Calculated properties

The band of the antisymmetric Ge-H stretch of GeH3 bonded to Si (2 modes per cell) at the reacting site after the step Ge2H6(g) → GeH3* + GeH3* (at two top atoms that face each other across a trough (bare Si and bare Si)) on H-terminated Si(110) (apart from the reaction site) (1.3 nm² cell) was studied in r²SCAN+rVV10 (remark: not checked against measurements; the product may have lower forms), where its infrared intensity (per cell, field normal to the surface) equals 1.7 km/mol.
An O atom (neighbours Zn at 2.05 Å (which has 4 O), Zn at 2.08 Å (4 O), In at 2.10 Å (5 O), In at 2.16 Å (4 O); 2.46 Å from the defect) at an O vacancy (charge +2; the missing O was bonded to 3 In and 1 Zn; nearest metals In at 2.5 Å, In at 2.6 Å, Zn at 2.7 Å, In at 2.9 Å and In at 3.4 Å) in a-In–Ga–Zn–O with cation ratio In:Ga:Zn = 3:1:1 was studied in r²SCAN ΔSCF (remark: not checked against measurements; a learned potential made the glass; without the cell's charged background, about 0.2 eV higher per unit of positive charge), where its core-level O 1s binding-energy shift (relative to its element's mean in the defect-free film) equals 0.77 eV.
Vacancy-mediated migration of Pt in AlTa₂C (P6₃/mmc, #194) (on Al's site, paired with a vacancy of Al) was studied in PBEsol on r²SCAN geometries (remark: the same calculation in r2SCAN missed its lab check; diffusion in real samples may be far faster), where its activation energy of diffusion with equilibrium vacancies (against bulk Al) equals 3.77 eV.
Zn replacing Si (ZnSi) in zirconium disilicide (Cmcm, #63) (the lowest of the inequivalent sites, rich limits set by the pure elements or spontaneous vacancies, ignoring other compounds) was studied in optB86b-vdW on r²SCAN geometries (remark: not checked against measurements), where its solution energy (Zr-rich, Zn from bulk Zn) equals -0.85 eV and its solution energy (Si-rich, Zn from bulk Zn) equals 0.16 eV.
Within CCSD(T)//ωB97X-D3(BJ), the gas-phase dissociative electron attachment e⁻ + SiCl4(NHMe2) → SiCl3(NHMe2)⁻ (as loosely held pieces) + Cl (remark: not checked against measurements) is found to have a thermochemical threshold energy at 0 K of 1.49 eV.
Within LDA, a perovskite superlattice with SrZrO₃ and BaZrO₃ layered parallel to the (001) plane (1 and 1 cation planes in turn, stress-free, space group P21/m, pseudocubic axes a ≤ b, single domain at 0 K and fixed strain) (remark: not checked against measurements) is found to have a mean static permittivity of 38.7, a static permittivity normal to the layers of 40.0, a static permittivity along a of 37.8, a static permittivity along b of 38.2 and a static permittivity along c of 40.0.
Within r²SCAN, vacancy-mediated migration of vanadium in zirconium diboride (P6/mmm, #191) (on Zr's site, paired with a vacancy of Zr, rich limits set by the pure elements or spontaneous vacancies, ignoring other compounds) (remark: this method missed its lab check; may not be converged with the cell's size; diffusion in real samples may be far faster) is found to have an activation energy of diffusion with equilibrium vacancies (Zr-rich) of 10.46 eV and an activation energy of diffusion with equilibrium vacancies (B-rich) of 7.26 eV.
B replacing Se (BSe) in ordered ZnSe₀.₂₅S₀.₇₅ (P-43m, #215) (an ordered alloy) was studied in r²SCAN with HSE06 band edges (remark: a charge may not be stable; such peaks were too low in GaN), where its emission peak if radiative (electron capture at charge 0) equals 0.63 eV.